{"compound": "Ac2 H1 Li1 S3", "space_group": "Immm", "method": "r2SCAN shifted to the HSE06 gap", "index of refraction for a-polarized light (589 nm)": 2.55, "n_b(589 nm)": 2.50, "refractive index n_c at 589 nm": 2.60}
{"compound": "Hf1 Sc2 Zr2", "space_group": "Cmcm", "method": "r²SCAN", "d_NN(Sc–Zr) [Å]": 3.18, "d_NN(Hf–Zr) [Å]": 3.19, "smallest scandium–scandium separation d_min [Å]": 3.19}
{"compound": "As3 Cu2 Mg3 O12", "space_group": "C2/c", "method": "r²SCAN", "C46 [GPa]": 7.4}
{"compound": "B2 Co3 Dy1", "space_group": "P6/mmm", "method": "r²SCAN", "density of states at the Fermi level [per eV per atom]": 0.32}
{"compound": "half-Heusler TmNiBi", "method": "r²SCAN", "enthalpy of formation [eV/atom]": -0.8}
{"compound": "YSn2", "space_group": "Cmmm", "method": "r²SCAN", "Y 4d partial density of states at the Fermi level per eV per Y atom": 0.42, "Sn 5s partial density of states at the Fermi level per eV per Sn atom": 0.034, "Sn 5p partial density of states at the Fermi level per eV per Sn atom": 0.29}
{"compound": "Ag1 O6 Pm3", "space_group": "P-1", "method": "r²SCAN", "remark": "4f levels left out", "energy above the convex hull [meV per atom]": 0.0, "density ρ [g/cm^3]": 7.21}
{"compound": "Ir2 La3 Y1", "space_group": "C2/m", "method": "r²SCAN", "Fermi-level DOS including spin-orbit effects [per eV per atom]": 0.76, "cohesive energy including spin-orbit coupling [eV/atom]": 5.40}
{"compound": "Cd1 Mg3 Rb1 Sb3", "space_group": "Pmm2", "method": "r2SCAN+rVV10", "energy spacing of the two uppermost valence bands [eV]": 0.01}
{"compound": "Co1 Ni1", "space_group": "R-3m", "method": "r²SCAN", "net magnetization [μB per atom]": 1.3, "measured": "Co1 Ni1 (Fm-3m): saturation moment per atom = 1.2 μB (extrapolated to 0 K and infinite field, magnetic induction)"}
{"compound": "B2 Na2 O6 Sn1", "space_group": "R-3", "method": "r²SCAN", "O 2p PDOS per atom integrated over occupied states": 5.0, "O 2p-band center vs. VBM (occupied states) [eV]": -2.47}
{"compound": "K2Ce2SnSe6", "space_group": "C2/m", "method": "r2SCAN+rVV10", "Sn 5s-band center vs. VBM (occupied states) [eV]": -5.06, "Sn 5p PDOS per atom integrated over occupied states": 1.7, "Se 4p PDOS per atom integrated over occupied states": 4.6, "Se 4p-band center vs. VBM (occupied states) [eV]": -1.96}